Q: What does r²SCAN+rVV10 give for the MnIr(110)/Mg3Sb2(0001) interface?
A: The shortest distance across is 2.67 Å and the interface dipole is 1.68 eV.

Task: estimate the r²SCAN+rVV10 result for Pnma NiGe(001) on Fm-3m Au(100), fit 3.
Answer: work of separation 2.41 J/m², shortest distance across 2.47 Å and contact potential -0.604 eV

Task: estimate the r²SCAN+rVV10 result for Fm-3m Li2Te(111) on P63/mmc MoTe2(0001).
Answer: work of separation 0.267 J/m², shortest distance across 3.18 Å and interface dipole -0.118 eV

Q: What does r²SCAN+rVV10 give for the TiO(20-1)/CuAl(001) interface?
A: The work of separation is 2.92 J/m², the shortest distance across is 2.03 Å and the contact potential is -1.52 eV.

Q: What does an optimally tuned hybrid with spin-orbit coupling give for La2ZnO4 (Cmce)?
A: The calculated band gap is 3.74 eV.

Task: estimate the r²SCAN+rVV10 result for the BaZrO3(100)/hexagonal CuI(10-10) interface.
Answer: work of separation 0.734 J/m², shortest distance across 1.84 Å and interface dipole -2.46 eV

Task: estimate the r²SCAN+rVV10 result for I-42d AgGaTe2(101) on Fd-3m Si(110).
Answer: work of separation 1.32 J/m², shortest distance across 2.40 Å and interface dipole -0.313 eV

Task: estimate the r²SCAN+rVV10 result for the RuAl(110)/NaInS2(10-14) interface, coincidence cell 2.
Answer: shortest distance across 2.37 Å and interface dipole 1.49 eV